{"formula": "thermal (non-plasma) ALD of Cu on Cu(111): CpCu(P(CH3)3) followed by H2O2", "case": "doses: 10 Pa for 2 s then 100 Pa for 10 s, with 5 s purges", "xc": "a mean-field microkinetic model on optB88-vdW//rev-vdW-DF2 (worse than guessing on published processes)", "remark": "this model missed its lab check; the precursor already loosens a ligand as it lands; the model has no sink for the precursor's carbon, so any that stays limits growth; saturation is unsure, as dense layers rebuild the surface; self-limited growth, with solid C favoured", "net Cu GPC at 200 °C [atoms/nm²]": 3.8}